With r2SCAN+rVV10//rev-vdW-DF2, we obtain for the elementary step cyclo[C(C(CH3)2)CHCHC(CH3)CHCH]* + O* -> cyclo[C(C(CH2)(CH3))CHCHC(CH3)CHCH]* + OH* on the Ru(10-11) surface (remark: the same calculation in rev-vdW-DF2 missed its lab check) a reaction barrier referenced to the separately adsorbed reactants of 1.17 eV.
With r2SCAN+rVV10//rev-vdW-DF2, we obtain for the step in which adsorbed CH2CCHC(CH2)O and adsorbed O react to give adsorbed CH2C(O)CHCCH and adsorbed OH on Mo(110) (remark: the same calculation in rev-vdW-DF2 missed its lab check; a lower minimum lies just before the saddle) a reaction barrier referenced to the separately adsorbed reactants of 1.18 eV.